DFT results

crystal & space group & case & functional & remark & result & expt. \\
\hline
MgZn₅SSe₅ & Pm, #6 & point defect Te_Se (site 5 of 5), 1 in 10 & r2SCAN+D3(BJ)-ATM & - & theoretical widest gap near the Fermi level 1.889 eV; theoretical gap between filled and empty levels 1.889 eV & - \\
InGaAs2 & I-42m & Ge substituting for In (site 1 of 2), 1 in 8 & hybrid DFT (HSE06) & - & theoretical widest gap near the Fermi level 0.320 eV; theoretical gap between filled and empty levels 0.000 eV & Ga0.5In0.5As (alloy, F-43m): band gap 0.72 eV (polycrystal, 300 K, direct, n = 5e16 to 2.5e18 cm-3, photoconductivity) \\
BiBO₃ & P2₁/c, #14 & point defect P_O (site 1 of 3), 1 in 24 & hybrid DFT (HSE06) & - & theoretical widest gap near the Fermi level 2.058 eV; theoretical gap between filled and empty levels 1.585 eV; net spin moment of the cell 1 μB; largest spin moment on one atom 0.303 μB & - \\
Sc₂GeSe₄ & I4₁/amd, #141 & - & hybrid DFT (HSE06) & - & theoretical widest gap near the Fermi level 1.343 eV; theoretical gap between filled and empty levels 1.343 eV & - \\
SrPbTi₂O₆ & C2/m, #12 & point defect Vac_O× (site 1 of 6), 40-atom cell & DD-r2SCANH & - & theoretical widest gap near the Fermi level 2.435 eV; theoretical gap between filled and empty levels 1.992 eV & Pb0.5Sr0.5TiO3 (alloy): optical gap 3.55 eV (film) \\
Fr₂Zn₂Te₃ & P1̄, #2 & point defect Sb_Te (3-fold site), 1 in 15 & hybrid DFT (HSE06) & doubtful: a missing or small moment may come from starting with too little spin, or none & theoretical widest gap near the Fermi level 1.256 eV; theoretical gap between filled and empty levels 0.000 eV & - \\
SnCl₂ & C2/m, #12 & - & SOGGA & - & theoretical widest gap near the Fermi level 1.883 eV; theoretical gap between filled and empty levels 1.883 eV & SnCl2 (Pnma): band gap 3.9 eV \\
BeGePAs & Cc, #9 & point defect C_P, 1 in 8 & rev-vdW-DF2 & - & theoretical widest gap near the Fermi level 0.664 eV; theoretical gap between filled and empty levels 0.000 eV & - \\
LiCdPSe₄ & I4̄, #82 & point defect Mg_Li, 1 in 5 & hybrid DFT (HSE06) & - & theoretical widest gap near the Fermi level 2.530 eV; theoretical gap between filled and empty levels 0.000 eV & - \\
CsNaPH & P3m1, #156 & point defect Ge_P, 25% Ge & hybrid DFT (HSE06) & - & theoretical widest gap near the Fermi level 0.515 eV; net spin moment of the cell 1 μB; largest spin moment on one atom 0.059 μB & - \\
In₆GaPAs₆ & Imm2, #44 & point defect Vac_As× (site 1 of 6), 28-atom cell & hybrid DFT (HSE06) & - & theoretical widest gap near the Fermi level 0.260 eV; theoretical gap between filled and empty levels 0.000 eV & - \\
MgCdZn₄Te₆ & P1, #1 & point defect Hᵢ×, 36-atom cell & GAM & - & theoretical widest gap near the Fermi level 1.109 eV; theoretical gap between filled and empty levels 0.000 eV & - \\